Calculated properties

According to SevenNet-l3i5 (machine-learned potential), Na2In2AsP (P-1) has a transverse speed of sound in a polycrystal of 1.656 km/s and an elastic Debye temperature of 183.5 K.
At the r2SCAN meta-GGA level, a neutral Te vacancy in FrRb3Te2 (P-4m2) (24-atom cell) shows a mean outward shift of the defect site's first shell of neighbours of 0.080 Å and a largest shift of a host atom of 0.280 Å.
According to DFT-LDA, boron at the aluminum position in Zr$_{5}$AlSn$_{3}$ (No. 193) (1 in 4) (remark: doubtful: it includes the strain energy of another functional's geometry) has a substitution energy of -0.3 eV.
According to TPSS, Ca$_{2}$PtRhSi$_{2}$ (No. 11) (remark: doubtful: it includes the strain energy of another functional's geometry) has an energy of formation of -0.8 eV per atom.
According to PET-OMat-S+D3(BJ) (machine-learned potential), CsRbSb₂S₄ (C2) has a shear modulus (Hill average) of 5.39 GPa, a Young's modulus (Hill average) of 14.54 GPa, a Poisson's ratio (Hill average) of 0.348, a longitudinal speed of sound in a polycrystal of 2.523 km/s, a transverse speed of sound in a polycrystal of 1.218 km/s and an elastic Debye temperature of 126.2 K.
At the r2SCAN meta-GGA level, copper at the rhodium position in MgScRhZn (No. 216) (1 in 8) shows a lattice constant a of 6.423 Å, a mean distance from the doped site to its 8 nearest neighbours of 2.790 Å and a change in volume per atom of 0.103 %.
At the HISS level, vacancy-ordered double perovskite Rb2HfCl6 (Fm-3m) shows a theoretical widest gap near the Fermi level of 6.145 eV and a theoretical gap between filled and empty levels of 6.145 eV.
At the DD-RSH-CAM level, a neutral aluminum vacancy defect (site 3 of 3) in ScGa$_{3}$Al$_{3}$N$_{7}$ (No. 8) (42-atom cell) shows a theoretical gap between filled and empty levels of 1.447 eV, a net spin moment of the cell of 3 μB and a largest spin moment on one atom of 0.590 μB.
According to DFT (PBEsol), a (100)-oriented surface of Co$_{5}$Ag$_{3}$ (No. 44) (3.9 Å film) has a mean distance to the nearest neighbour of 2.374 Å, a distance between the film's outermost nuclei of 3.046 Å and a shortest distance between two atoms of 2.119 Å.
According to rev-vdW-DF2, Li2H6S3O (Cm) has a theoretical band gap of 3.4 eV.
At the DFT (PBEsol) level, a (010)-oriented surface of Sr$_{4}$SbBr$_{5}$ (No. 12) (6.9 Å film) shows a surface energy of 0.4 J/m².
At the rev-vdW-DF2 level, a neutral Zn-on-Mg antisite in Ca5MgZn2 (Fmmm) (32-atom cell) shows a density of states within about 0.4 eV of the Fermi level of 0.976 states/eV per atom.